First-principles data

When MoIr2Cu in P4/mmm is calculated with PBEsol, the lowest optical-branch frequency at the BZ center (negative for an imaginary mode) is 104.3 cm⁻¹, the phonon-limited basal-plane resistivity at 300 K is 12.12 uOhm cm, the phonon resistivity ρ_ph parallel to c at T = 300 K is 17.73 uOhm cm, the electron-phonon coupling constant λ is 0.624 and the 300 K electron mean free path is 4.495 nm.
When TaSi in I4_1md (on the lattice of TaAs) is calculated with PBEsol, the lowest optical-branch frequency at the BZ center (negative for an imaginary mode) is 99.84 cm⁻¹.
We ran HISS on NaBHfO4 in I-4 and found that its lowest optical-branch frequency at the BZ center (negative for an imaginary mode) is 131.7 cm⁻¹.
We ran PBEsol on MgHg3S2Te2 in R3m (-2% biaxial strain in the (0001) plane) and found that its lowest optical-branch frequency at the BZ center (negative for an imaginary mode) is 16.22 cm⁻¹.
We ran PET-OMat-S (machine-learned potential) on TaNb3AsBi3 in Pmm2 and found that its lowest optical-branch frequency at the BZ center (negative for an imaginary mode) is 40.39 cm⁻¹.
When ordered Hf0.5Zr0.5Cu in P4mm is calculated with PET-OMAD-S (machine-learned potential), the lowest optical-branch frequency at the BZ center (negative for an imaginary mode) is 125.2 cm⁻¹.
When VMoSb4 in Cm is calculated with r2SCAN, the lowest optical-branch frequency at the BZ center (negative for an imaginary mode) is 92.77 cm⁻¹.
When MgRh2O6 in P-31m is calculated with MACE-MPA-0 (machine-learned potential), the lowest optical-branch frequency at the BZ center (negative for an imaginary mode) is 130.8 cm⁻¹.
We ran PET-MAD-S 1.6 (machine-learned potential) on Sc2PdGa3 in P3m1 and found that its lowest optical-branch frequency at the BZ center (negative for an imaginary mode) is 109.5 cm⁻¹.
When RbSnAlF6 in P1 is calculated with PET-MAD-S 1.6+D3(BJ) (machine-learned potential) (remark: doubtful), the lowest optical-branch frequency at the BZ center (negative for an imaginary mode) is 28.87 cm⁻¹.
When rhombohedral graphite (C) in R-3m is calculated with rev-vdW-DF2, the lowest optical-branch frequency at the BZ center (negative for an imaginary mode) is 854.3 cm⁻¹.
When V3Se2 in I4/mmm is calculated with r2SCAN+D3(BJ), the lowest optical-branch frequency at the BZ center (negative for an imaginary mode) is 64.16 cm⁻¹.
When Hf3Pt2SSe9 in P3m1 (+1% uniaxial strain along [1-100]) is calculated with r2SCAN+rVV10, the lowest optical-branch frequency at the BZ center (negative for an imaginary mode) is 12.58 cm⁻¹.
We ran PBEsol on TiPtSi in F-43m (+1% biaxial strain in the (001) plane) and found that its lowest optical-branch frequency at the BZ center (negative for an imaginary mode) is 253.1 cm⁻¹, its lattice thermal conductivity (κ_xx + κ_yy + κ_zz)/3 at 300 K is 29.32 W/mK, its κ_L (⊥ c, 300 K) is 28.95 W/mK, its c-axis phonon thermal conductivity κ_ph at T = 300 K is 30.07 W/mK and its average κ_L at 300 K (isotopically pure) is 30.66 W/mK.
We ran HSE06+D3(BJ) on SiP (silicon phosphide) in C2/m (-1.5% uniaxial strain along [010]) and found that its lowest optical-branch frequency at the BZ center (negative for an imaginary mode) is 100.9 cm⁻¹.
We ran HSE06+D3(BJ) on GeS2 (germanium disulfide) in P6_3mc and found that its lowest optical-branch frequency at the BZ center (negative for an imaginary mode) is 35.14 cm⁻¹.
We ran r2SCAN on pirquitasite (silver zinc tin sulfide) in I-4 and found that its lowest optical-branch frequency at the BZ center (negative for an imaginary mode) is 32.26 cm⁻¹, its lattice thermal conductivity (κ_xx + κ_yy + κ_zz)/3 at 300 K is 1.024 W/mK, its κ_L (⊥ c, 300 K) is 1.040 W/mK, its c-axis phonon thermal conductivity κ_ph at T = 300 K is 0.993 W/mK and its average κ_L at 300 K (isotopically pure) is 1.027 W/mK.
When K4SeSO6 in P3m1 is calculated with r2SCAN, the lowest optical-branch frequency at the BZ center (negative for an imaginary mode) is -62.62 cm⁻¹, the ⟨ε_∞⟩ is 2.456, the isotropically averaged refractive index n(λ → ∞) is 1.567 and the extraordinary minus ordinary refractive index is -0.044.
When Rb2K3LiO2Te in Pmm2 is calculated with r2SCAN, the lowest optical-branch frequency at the BZ center (negative for an imaginary mode) is 52.71 cm⁻¹.
When Ti3Ru4Ir in R-3m is calculated with PBEsol, the lowest optical-branch frequency at the BZ center (negative for an imaginary mode) is 106.6 cm⁻¹.
When ordered Mg0.2Cd0.8Se0.4Te0.6 in R3m (at 2 GPa) is calculated with PBEsol, the lowest optical-branch frequency at the BZ center (negative for an imaginary mode) is 18.73 cm⁻¹.
When MnNi2CuN in P4/mmm is calculated with r2SCAN (remark: not the ground state), the lowest optical-branch frequency at the BZ center (negative for an imaginary mode) is 133.8 cm⁻¹.
We ran HSE06 on InGa2N2As in Imm2 and found that its lowest optical-branch frequency at the BZ center (negative for an imaginary mode) is 71.97 cm⁻¹.
When LaTi2Si2C in P4/mmm is calculated with LDA, the lowest optical-branch frequency at the BZ center (negative for an imaginary mode) is 157.1 cm⁻¹.